Simulation summary

At the HSE06 level, B2 CoAl (under +3% shear between [001] and [110]) shows a wavenumber of the lowest-lying optical phonon at the Brillouin zone centre (negative if imaginary) of 319.3 cm^-1.
At the r2SCAN level, rhombohedral CoIr3Sb4Se4 (R3) (cell parameters taken from CoIr3Sb4Te4) shows a wavenumber of the lowest-lying optical phonon at the Brillouin zone centre (negative if imaginary) of 91.19 cm^-1.